First-principles data

| Formula | Case | Functional | Remark | Ea(from adsorbed state, 250 °C) in the Arrhenius rate law [eV] | log10 A (s⁻¹), reaction from the adsorbed state, 250 °C | log10 k_fwd (k_fwd in s⁻¹, adsorbed reactant) at 250 °C | log10(k_rev/s⁻¹) at 250 °C | log10 of the forward turnover frequency in s⁻¹ at 250 °C, neglecting the reverse reaction |
|---|---|---|---|---|---|---|---|---|
| Mo(110) (clean surface) | reaction Mo(CO)6 → Mo(CO)5* + CO* at a full inhibitor layer of butanoic acid (bound by nPrCOOH → C4H7O* + O* + ½ H2; 3.9 per nm²), less one molecule per cell,, 1.54 nm² cell, gas at 10 Pa | transition-state theory on r²SCAN+rVV10 | not checked against measurements; a higher saddle may lie on the way; from a constrained structure, not a true saddle; with estimated vibrations | 0.01 | 13.1 | 13.0 | 7.3 | 4.1 |